First-principles data

crystal  symmetry  functional  cell parameter a [Å]  c-axis lattice parameter [Å]  ρ [g/cm^3]  mean distance to the closest neighbouring atom [Å]  minimum atomic pair distance r_min [Å]
NbZrCN  P4/mmm  GGA-PBEsol  3.174  4.531  7.643  2.245  2.245